- HfNiP (P-6m2, no. 187), Fe-for-Ni substitution (Fe_Ni), 1 out of 12: MS1 density of states within about 0.4 eV of the Fermi energy 0.458 states/eV per atom
- SrFe2OSe2 (Pmmn, no. 59), S-for-Se substitution (S_Se), 1 out of 8: r2SCAN+rVV10 (remark: not the ground state) net spin magnetic moment per cell 32 μ_B, max. atomic spin moment ms 3.358 μ_B
- barium bismuth oxyborate (BaBiBO4) (P-1, no. 2), neutral O vacancy defect (Vac_O) (site 1 of 3), 28-atom simulation cell: hybrid DFT (HSE06) avg. 1NN radial relaxation around the defect (+ outward, − inward) 0.120 Å, maximum displacement of a host atom from its unrelaxed position 0.411 Å
- Ba4SrB3N6 (Im-3m, no. 229), neutral N vacancy defect (Vac_N), 28 atoms per supercell, pure elements as reference: DFT (r2SCAN) ΔEf 4.0 eV